DFT results

formula & symmetry & case & method & result \\
\hline
orthorhombic GST124 & Pbam & neutral Te self-interstitial (Te$_\text{i}$), 28-atom host supercell, chemical potentials taken from the elemental phases & r2SCAN+rVV10 & defect formation enthalpy ΔH$_f$ 0.54 eV \\
Ru2NiCu & P4/mmm & (110) surface, 3.6 Å film & r²SCAN & specific surface energy 2.47 J/m² \\
NpPt & Cmcm & (010) surface, 5.1 Å film & rMS-RPBEl & net spin moment 2.03 Bohr magnetons per atom \\
hexagonal Ni$_6$MgP$_4$ & P-6m2 & - & r²SCAN & ΔH$_f$ -0.55 eV per atom \\
monoclinic SnFe$_6$ & C2/m & - & GGA-PBEsol & DOS near E$_F$ (about ±0.4 eV) 0.825 states/eV per atom; spin polarisation of the electronic states near the Fermi level -5.45 %; largest local spin magnetic moment μ$_{spin}$ 2.394 μ_B \\
MgSn2HgTe4 & P2/m & neutral Li interstitial, 32-atom cell & vdW-DF3-opt1 & DOS near E$_F$ (about ±0.4 eV) 0.303 states/eV per atom \\
monoclinic HgAgRbSe$_2$ & C2/m & (010) surface, 4.4 Å thin film & HSE & EA 2.67 eV \\
Co3Ge2 & R-3m & - & r²SCAN & DOS near E$_F$ (about ±0.2 eV) 0.642 states/eV per atom; spin polarisation of the electronic states near the Fermi level -18.41 %; largest local spin magnetic moment μ$_{spin}$ 1.116 μ_B \\